ZrMoP2 (Imm2, no. 44), ε = +1.5% along [001], all other strain components zero by DFT (PBEsol) → mean distance to the closest neighbouring atom 2.502 Å, d_min(P–first shell) 2.442 Å, longest P–neighbour distance in the first coordination sphere 2.635 Å